Calculated properties

Task: estimate the BLYP result for a Pb substitutional on Sb in CoNi$_{2}$Sb in P4/mmm (1 of 8 replaced).
Answer: density of states within about 0.4 eV of the Fermi level 0.945 states/eV per atom

Q: What does N12 give for the (100) surface of Sc3Se2S in Immm (3.7 Å film)?
A: The work function is 3.0 eV.

Task: estimate the rVV10 result for a neutral Ag vacancy in Ag2TcI6 in R-3 (36-atom cell).
Answer: density of states within about 0.4 eV of the Fermi level 0.922 states/eV per atom

Q: What does r²SCAN+SOC give for the (001) surface of LaPtGe2 in Cmcm (4.4 Å film) (remark: doubtful: it includes the strain energy of another functional's geometry)?
A: The surface energy is 1.1 J/m2.

Task: estimate the r2SCAN result for a neutral missing Al atom (site 3 of 3) in AgAl$_{6}$ in I4/mmm (simulation box of 35 atoms).
Answer: density of states within about 0.4 eV of the Fermi level 0.323 states/eV per atom

Task: estimate the HSE06 result for the (001) surface of CrAsSe in P213 (9.0 Å film).
Answer: calculated band gap 0.8 eV

Task: estimate the r²SCAN-L result for Pb4SnSe5 in C2/m (remark: doubtful: it includes the strain energy of another functional's geometry).
Answer: energy of formation -0.6 eV/atom

Q: What does r2SCAN give for a Tl substitutional on Al (next to 2 Al and 10 Pt) in Al$_{3}$Pt$_{5}$ in Pbam (1 of 12 replaced)?
A: The density of states within about 0.4 eV of the Fermi level is 0.274 states/eV per atom.

Q: What does PET-OMat-S+D3(BJ) (machine-learned potential) give for a Ga substitutional on Cd (site 2 of 2) in Cd$_{2}$HgMg$_{3}$S$_{6}$ in Cm (1 of 6 replaced)?
A: The substitution energy is 0.1 eV.

Task: estimate the r²SCAN+SOC result for a Cd substitutional on Bi in Bi$_{3}$Ca$_{5}$ in P6$_{3}$/mcm (1 of 12 replaced).
Answer: density of states within about 0.4 eV of the Fermi level 0.321 states/eV per atom

Q: What does EAM (force field) give for CoFe$_{12}$NiPt$_{2}$ in I4/mmm?
A: The volume is 12 Å³/atom.

Task: estimate the PBEsol result for GaMn$_{2}$Zn(110) in Fm$\bar{3}$m (film 8.3 angstroms in thickness).
Answer: density of states within about 0.2 eV of the Fermi level 0.740 states/eV per atom and largest spin moment on one atom 2.897 μB

Task: estimate the r2SCAN result for a neutral As-on-Pt antisite (next to 1 As) in Ba2Pt8As in Cm (33-atom cell, from the pure elements).
Answer: defect formation energy -0.1 eV

Task: estimate the r2SCAN result for neutral antisite vanadium on the Ti sublattice in BaO$_{8}$TiV$_{2}$ in C2/m (simulation box of 48 atoms).
Answer: net spin moment of the cell 1 μB and largest spin moment on one atom 0.799 μB

Q: What does HSE06 give for CdO(111) in Pm$\bar{3}$n (film 3.6 angstroms in thickness)?
A: The electron affinity is 3.8 eV.

Measurements on AlAs (F-43m) find a band gap of 2.15 eV (zincblende, 300 K, indirect).
Task: estimate the HSEsol result for zinc blende AlAs.
Answer: calculated widest gap near the Fermi level 2.092 eV and calculated gap between filled and empty levels 2.092 eV